crystal & symmetry & case & method & remark & result \\
\hline
KCsO & R3m & - & MACE-MPA-0 (machine-learned potential) & doubtful: it relaxed to a cell whose proportions differ from the given one's by over 8% & ΔH$_f$ -1.06 eV/atom \\
ordered In$_{0.5}$Ga$_{0.5}$S & P2$_1$/m & (010) plane strained biaxially by +0.8% & GGA-PBEsol & without LO-TO splitting & highest Γ-point phonon frequency 412 cm⁻¹ \\